First-principles data

Crystal; Space group; System; Theory; Remark; Result
MnAl; Pm-3m; (110) surface, 10.3 Å film; DFT (PBEsol); -; "N(E) within ~0.2 eV of EF 0.936 states/eV per atom; spin polarisation of the electronic states near the Fermi level -54.63 %; maximum spin magnetic moment on a single atom 2.679 Bohr magnetons"
MoP; I41md, tetragonal; (110) surface, slab thickness = 4.5 Å; r2SCAN meta-GGA; -; N(E) within ~0.2 eV of EF 0.855 states/eV per atom
Ca3Cu4Si2; C2/m, monoclinic; -; HSE06 hybrid DFT; -; N(E) within ~0.2 eV of EF 0.283 states/eV per atom
Ti4TaRu; C2/m, monoclinic; -; vdW-DF3-opt1; -; N(E) within ~0.2 eV of EF 1.206 states/eV per atom
HfPdCu; I4mm; (110) surface, 14.3 Å film; DFT (PBEsol); doubtful; N(E) within ~0.2 eV of EF 0.459 states/eV per atom
Ca2AuGa; P4/mmm, tetragonal; (110) surface, slab thickness = 5.0 Å; DFT (PBEsol); doubtful; N(E) within ~0.2 eV of EF 0.426 states/eV per atom
Fe4ZnGa; C2/m, monoclinic; (100) surface, slab thickness = 10.5 Å; HSE06 hybrid DFT; -; "N(E) within ~0.2 eV of EF 0.293 states/eV per atom; spin polarisation of the electronic states near the Fermi level 3.65 %; maximum spin magnetic moment on a single atom 3.045 Bohr magnetons"
Hf2AsP; R3m; (11-20) surface, 10.9 Å film; DFT (PBEsol); -; N(E) within ~0.2 eV of EF 0.464 states/eV per atom
Au2Cu; I4/mmm, tetragonal; (001) surface, slab thickness = 22.9 Å; DFT-LDA; doubtful; N(E) within ~0.2 eV of EF 0.263 states/eV per atom
TaRu3Co2Al4; Amm2, orthorhombic; (010) surface, slab thickness = 8.4 Å; r2SCAN meta-GGA; -; "N(E) within ~0.2 eV of EF 0.494 states/eV per atom; spin polarisation of the electronic states near the Fermi level 7.82 %; maximum spin magnetic moment on a single atom 1.554 Bohr magnetons"
CaCuBi; P-62m, hexagonal; (10-10) surface, slab thickness = 18.6 Å; vdW-DF3-opt1; -; N(E) within ~0.2 eV of EF 0.074 states/eV per atom
MgZrRuRh; F-43m; -; HSE03; -; "N(E) within ~0.2 eV of EF 0.486 states/eV per atom; ⟨vF⟩ 6.537 10⁵ m/s"
SrAuBi2; P4/nmm, tetragonal; (100) surface, slab thickness = 4.7 Å; vdW-DF3-opt1; -; N(E) within ~0.2 eV of EF 0.422 states/eV per atom
ScZrSe; -; (101) film, about 10 Å thick (on the ordered crystal's own axes), with Y for the outermost Sc; r2SCAN meta-GGA; -; N(E) within ~0.2 eV of EF 0.832 states/eV per atom
Sc2FeAl4Ge2; I4/mmm, tetragonal; (101) surface, slab thickness = 7.8 Å; DFT-LDA; -; N(E) within ~0.2 eV of EF 0.622 states/eV per atom
ScIn2Se4; R-3m; sheet, 1 layer; HSE06+D3(BJ); -; N(E) within ~0.2 eV of EF 0.421 states/eV per atom
V10Co; C2/m; (110) surface, 7.7 Å film; r2SCAN+rVV10; -; N(E) within ~0.2 eV of EF 1.159 states/eV per atom
SrCaAuAl; Amm2, orthorhombic; -; OFR2; -; "N(E) within ~0.2 eV of EF 0.838 states/eV per atom; ⟨vF⟩ 4.206 10⁵ m/s"
In2AlPAs2; P-3m1, trigonal; (10-10) surface, slab thickness = 10.0 Å; r2SCAN meta-GGA; -; N(E) within ~0.2 eV of EF 0.266 states/eV per atom
SmTl; Pm-3m; (110) surface, 11.0 Å film; DFT (PBEsol); -; "N(E) within ~0.2 eV of EF 5.439 states/eV per atom; spin polarisation of the electronic states near the Fermi level 87.17 %; maximum spin magnetic moment on a single atom 5.832 Bohr magnetons"
Mn2AgAl3; P4/mmm, tetragonal; (110) surface, slab thickness = 7.8 Å; DFT (PBEsol); doubtful; N(E) within ~0.2 eV of EF 0.632 states/eV per atom
ZrNbN; P4/nmm, tetragonal; (100) surface, slab thickness = 9.9 Å; HSE06 hybrid DFT; -; N(E) within ~0.2 eV of EF 0.395 states/eV per atom
AgCu; R-3m; (11-20) surface, 5.5 Å film; rMS-RPBEl; -; N(E) within ~0.2 eV of EF 0.354 states/eV per atom
KNa2CrO4; I-42m, tetragonal; (100) surface, slab thickness = 8.6 Å; DFT (PBEsol); -; "N(E) within ~0.2 eV of EF 0.549 states/eV per atom; spin polarisation of the electronic states near the Fermi level 99.99 %; maximum spin magnetic moment on a single atom 0.968 Bohr magnetons"
Sc3Pd2Al3Si; P-62m; (10-10) surface, 18.4 Å film; OFR2; -; N(E) within ~0.2 eV of EF 0.460 states/eV per atom
NbVMn2; P4/mmm, tetragonal; -; vdW-DF2; -; N(E) within ~0.2 eV of EF 0.403 states/eV per atom
Mg8Ag6Sn; -; (10-11)-oriented film, roughly 13 angstroms thick, using the ordered phase's crystallographic axes, outermost silver atoms replaced by lithium; HSE06 hybrid DFT; -; N(E) within ~0.2 eV of EF 0.344 states/eV per atom
IrPdSi2; P21/m, monoclinic; (010) surface, slab thickness = 3.5 Å; r2SCAN meta-GGA; -; N(E) within ~0.2 eV of EF 0.478 states/eV per atom
NiCuAl2; P4/mmm, tetragonal; (110) surface, slab thickness = 6.1 Å; SCAN+rVV10; -; N(E) within ~0.2 eV of EF 0.408 states/eV per atom
CmPd3; Pm-3m; (111) surface, 4.7 Å film; HSE06 hybrid DFT; not the ground state; "N(E) within ~0.2 eV of EF 0.283 states/eV per atom; spin polarisation of the electronic states near the Fermi level 33.48 %; maximum spin magnetic moment on a single atom 6.816 Bohr magnetons"
CaY5Ru4; P4/mmm, tetragonal; (110) surface, slab thickness = 9.6 Å; r2SCAN meta-GGA; -; N(E) within ~0.2 eV of EF 0.845 states/eV per atom
TiTa2Mo; Immm; (010) surface, 6.9 Å film; MS-B86bl; -; N(E) within ~0.2 eV of EF 1.229 states/eV per atom